1. lanthanum nickel germanide (La3Ni2Ge3) (space group Cmcm): r2SCAN meta-GGA plasma frequency 1.89 eV, rms Fermi velocity 2.58 ×10⁵ m/s, resistivity times mean free path 38.6 ×10⁻¹⁶ Ω m², lowest plasma frequency 1.18 eV, highest plasma frequency 2.57 eV, resistivity times mean free path along best axis 22.9 ×10⁻¹⁶ Ω m²
2. Os2Al3 (space group I4/mmm): r2SCAN meta-GGA plasma frequency 4.45 eV, rms Fermi velocity 5.99 ×10⁵ m/s, resistivity times mean free path 16.0 ×10⁻¹⁶ Ω m², lowest plasma frequency 2.54 eV, highest plasma frequency 5.15 eV, resistivity times mean free path along best axis 12.3 ×10⁻¹⁶ Ω m²
3. intermetallic HfCo6Ga5 (space group Cmmm): r2SCAN meta-GGA plasma frequency 3.78 eV, rms Fermi velocity 4.92 ×10⁵ m/s, resistivity times mean free path 17.5 ×10⁻¹⁶ Ω m², lowest plasma frequency 2.13 eV, highest plasma frequency 4.57 eV, resistivity times mean free path along best axis 12.0 ×10⁻¹⁶ Ω m²
4. V4WRu3 (space group Pmmm): r2SCAN meta-GGA plasma frequency 4.66 eV, rms Fermi velocity 3.52 ×10⁵ m/s, resistivity times mean free path 9.02 ×10⁻¹⁶ Ω m², lowest plasma frequency 4.04 eV, highest plasma frequency 5.00 eV, resistivity times mean free path along best axis 7.85 ×10⁻¹⁶ Ω m²
5. Mg7Cu (space group P-6m2): r2SCAN meta-GGA plasma frequency 6.29 eV, rms Fermi velocity 9.95 ×10⁵ m/s, resistivity times mean free path 12.9 ×10⁻¹⁶ Ω m², lowest plasma frequency 6.12 eV, highest plasma frequency 6.62 eV, resistivity times mean free path along best axis 11.9 ×10⁻¹⁶ Ω m²
6. yttrium ruthenium indium germanide (Y3RuIn3Ge2) (space group P-62m): r2SCAN meta-GGA plasma frequency 1.99 eV, rms Fermi velocity 3.47 ×10⁵ m/s, resistivity times mean free path 47.1 ×10⁻¹⁶ Ω m², lowest plasma frequency 1.74 eV, highest plasma frequency 2.41 eV, resistivity times mean free path along best axis 32.1 ×10⁻¹⁶ Ω m²
7. Y2Si (space group C2/m): r2SCAN meta-GGA plasma frequency 1.01 eV, rms Fermi velocity 1.87 ×10⁵ m/s, resistivity times mean free path 102 ×10⁻¹⁶ Ω m², lowest plasma frequency 0.95 eV, highest plasma frequency 1.08 eV, resistivity times mean free path along best axis 89.3 ×10⁻¹⁶ Ω m²
8. intermetallic Ti9ZnBi2 (space group P4/mmm): r2SCAN meta-GGA plasma frequency 1.38 eV, rms Fermi velocity 1.28 ×10⁵ m/s, resistivity times mean free path 35.8 ×10⁻¹⁶ Ω m², lowest plasma frequency 1.17 eV, highest plasma frequency 1.47 eV, resistivity times mean free path along best axis 32.1 ×10⁻¹⁶ Ω m²
9. intermetallic Rh5AgGa4 (space group P4/mmm): r2SCAN meta-GGA plasma frequency 4.28 eV, rms Fermi velocity 5.75 ×10⁵ m/s, resistivity times mean free path 18.1 ×10⁻¹⁶ Ω m², lowest plasma frequency 3.20 eV, highest plasma frequency 4.72 eV, resistivity times mean free path along best axis 14.9 ×10⁻¹⁶ Ω m²
10. gallium rhodium oxide (GaRhO4) (space group P21/c): r2SCAN meta-GGA plasma frequency 0.90 eV, rms Fermi velocity 1.82 ×10⁵ m/s, resistivity times mean free path 120 ×10⁻¹⁶ Ω m², lowest plasma frequency 0.50 eV, highest plasma frequency 1.17 eV, resistivity times mean free path along best axis 77.9 ×10⁻¹⁶ Ω m²
11. Ni6SiS2 (space group I4mm): r2SCAN meta-GGA plasma frequency 2.15 eV, rms Fermi velocity 2.20 ×10⁵ m/s, resistivity times mean free path 26.2 ×10⁻¹⁶ Ω m², lowest plasma frequency 0.86 eV, highest plasma frequency 2.56 eV, resistivity times mean free path along best axis 18.6 ×10⁻¹⁶ Ω m²
12. silver manganese chromium sulfide (AgMnCrS4) (space group Imma): r2SCAN meta-GGA plasma frequency 0.92 eV, rms Fermi velocity 2.11 ×10⁵ m/s, resistivity times mean free path 139 ×10⁻¹⁶ Ω m², lowest plasma frequency 0.84 eV, highest plasma frequency 1.02 eV, resistivity times mean free path along best axis 128 ×10⁻¹⁶ Ω m²
13. intermetallic ZrPd3Zn2 (space group P4/mmm): r2SCAN meta-GGA plasma frequency 4.85 eV, rms Fermi velocity 5.92 ×10⁵ m/s, resistivity times mean free path 13.2 ×10⁻¹⁶ Ω m², lowest plasma frequency 4.40 eV, highest plasma frequency 5.06 eV, resistivity times mean free path along best axis 11.2 ×10⁻¹⁶ Ω m²
14. ScCu2Zn10 (space group Fmmm): r2SCAN meta-GGA plasma frequency 5.33 eV, rms Fermi velocity 6.72 ×10⁵ m/s, resistivity times mean free path 12.7 ×10⁻¹⁶ Ω m², lowest plasma frequency 5.04 eV, highest plasma frequency 5.79 eV, resistivity times mean free path along best axis 11.7 ×10⁻¹⁶ Ω m²
15. intermetallic Fe2Pt5 (space group C2/c): r2SCAN meta-GGA plasma frequency 3.61 eV, rms Fermi velocity 3.23 ×10⁵ m/s, resistivity times mean free path 16.7 ×10⁻¹⁶ Ω m², lowest plasma frequency 3.20 eV, highest plasma frequency 3.84 eV, resistivity times mean free path along best axis 14.8 ×10⁻¹⁶ Ω m²
16. intermetallic CaMg5Pd2 (space group Immm): r2SCAN meta-GGA plasma frequency 5.77 eV, rms Fermi velocity 7.58 ×10⁵ m/s, resistivity times mean free path 12.2 ×10⁻¹⁶ Ω m², lowest plasma frequency 5.48 eV, highest plasma frequency 5.91 eV, resistivity times mean free path along best axis 11.7 ×10⁻¹⁶ Ω m²
17. Ni9RuAl2 (space group P4/mmm): r2SCAN meta-GGA plasma frequency 4.23 eV, rms Fermi velocity 3.26 ×10⁵ m/s, resistivity times mean free path 11.0 ×10⁻¹⁶ Ω m², lowest plasma frequency 4.00 eV, highest plasma frequency 4.34 eV, resistivity times mean free path along best axis 10.4 ×10⁻¹⁶ Ω m²
18. intermetallic Sc4RuPt3 (space group P4/mmm): r2SCAN meta-GGA plasma frequency 5.83 eV, rms Fermi velocity 7.11 ×10⁵ m/s, resistivity times mean free path 10.8 ×10⁻¹⁶ Ω m², lowest plasma frequency 5.58 eV, highest plasma frequency 6.30 eV, resistivity times mean free path along best axis 8.92 ×10⁻¹⁶ Ω m²
19. nickel copper germanide (Ni6Cu5Ge) (space group Immm): r2SCAN meta-GGA plasma frequency 5.06 eV, rms Fermi velocity 4.32 ×10⁵ m/s, resistivity times mean free path 9.05 ×10⁻¹⁶ Ω m², lowest plasma frequency 4.57 eV, highest plasma frequency 5.68 eV, resistivity times mean free path along best axis 7.68 ×10⁻¹⁶ Ω m²
20. Hf4BiAsP2 (space group P-6m2): r2SCAN meta-GGA plasma frequency 2.47 eV, rms Fermi velocity 4.67 ×10⁵ m/s, resistivity times mean free path 41.5 ×10⁻¹⁶ Ω m², lowest plasma frequency 1.88 eV, highest plasma frequency 2.72 eV, resistivity times mean free path along best axis 34.9 ×10⁻¹⁶ Ω m²
21. intermetallic SrYBi (space group I4/mmm): r2SCAN+rVV10 plasma frequency 2.46 eV, rms Fermi velocity 3.95 ×10⁵ m/s, resistivity times mean free path 34.9 ×10⁻¹⁶ Ω m², lowest plasma frequency 1.02 eV, highest plasma frequency 2.93 eV, resistivity times mean free path along best axis 25.2 ×10⁻¹⁶ Ω m²
22. intermetallic NbW2 (space group P-3m1): r2SCAN meta-GGA plasma frequency 7.51 eV, rms Fermi velocity 9.43 ×10⁵ m/s, resistivity times mean free path 8.56 ×10⁻¹⁶ Ω m², lowest plasma frequency 7.48 eV, highest plasma frequency 7.58 eV, resistivity times mean free path along best axis 8.53 ×10⁻¹⁶ Ω m²
23. Ca2IrSn8 (space group P4/mmm): r2SCAN meta-GGA plasma frequency 3.33 eV, rms Fermi velocity 6.40 ×10⁵ m/s, resistivity times mean free path 30.6 ×10⁻¹⁶ Ω m², lowest plasma frequency 2.70 eV, highest plasma frequency 3.61 eV, resistivity times mean free path along best axis 26.5 ×10⁻¹⁶ Ω m²
24. strontium palladium zinc antimonide (Sr2Pd4ZnSb3) (space group P-4m2): r2SCAN meta-GGA plasma frequency 4.19 eV, rms Fermi velocity 5.99 ×10⁵ m/s, resistivity times mean free path 17.7 ×10⁻¹⁶ Ω m², lowest plasma frequency 3.15 eV, highest plasma frequency 4.62 eV, resistivity times mean free path along best axis 14.5 ×10⁻¹⁶ Ω m²